| Formula | Space group | Functional | Result |
|---|---|---|---|
| C14H14N4O6 | P-1 | HSE06 | calculated least direct gap 3.48 eV; calculated band gap with spin-orbit coupling 3.43 eV |
| CoSn2V3(PO4)6 | P1 | r2SCAN+U | hole mass (at 7° from [10−1]) 4.8 m_e; hole mass (at 10° from the normal to the ac plane) 18 m_e |
| SrCoZn3 | Pm-3m | r2SCAN | interband ε2 (0.5 eV) 22; interband ε2 (0.75 eV) 13; interband ε2 (1 eV) 17; interband ε2 (1.25 eV) 19; interband ε2 (1.5 eV) 21; interband ε2 (2 eV) 16 |
| YZn9Al2 | I41/amd | r2SCAN | colour CIELAB (L*) 88; colour CIELAB (a*) 0.00; colour CIELAB (b*) -1; colour CIELAB (C*) 1 |
| Sb3Se4 | C2/m | r2SCAN+rVV10 | reflectance (450 nm) 57 %; reflectance (550 nm) 52 %; reflectance (633 nm) 53 %; reflectance (650 nm) 52 % |
| CaMg14CoO16 | Pmmm | r2SCAN+U | volume 9.7 Å³ per atom |
| Sr2InWO6 | P21/c | r2SCAN+U | mean spins with what they induce (W) 1 μB |
| MgAg4Ga | P4/mmm | r2SCAN | absorption of a small sphere in water (400 to 700 nm) 15 μm²/μm³; absorption of a small sphere in water (700 to 1350 nm) 2.2 μm²/μm³ |
| Nd2Ni2In | P4/mbm | r2SCAN | nearest neighbours (Ni–Ni) 2.46 Å; nearest neighbours (Nd–Ni) 2.90 Å; nearest neighbours (Ni–In) 3.01 Å |
| MoCo2Rh | Ama2 | r2SCAN | mean Bader charge (Mo) 0.79 e; mean Bader charge (Co) -0.08 e; mean Bader charge (Rh) -0.63 e |
| HoPtAs | P63/mmc | r2SCAN | absorption of a small sphere in water (400 to 700 nm) 16 μm²/μm³; absorption of a small sphere in water (700 to 1350 nm) 5.8 μm²/μm³ |
| Co3Mn2Cr3O16 | Cm | r2SCAN+U | calculated least direct gap 0.64 eV |